{"formula": "AlN", "case": "Al-site Ru, defects with charge -2 and 3 unpaired electrons, no phonon scattering by free carriers, mean over crystal directions", "xc": "PBEsol (partly with r²SCAN force constants) + T-matrix and Boltzmann transport", "remark": "the same calculation in r2SCAN missed its lab check on dopants that give free carriers; the defect's scattering is probably a little low; leaves out scattering by the defect's spin or reorientation", "critical defect density n_c for a 10% loss of lattice thermal conductivity (LTC) at 300 K [cm^-3]": 2.1e+18, "critical defect density n_c for a 50% loss of lattice thermal conductivity (LTC) at 300 K [cm^-3]": 3.4e+19}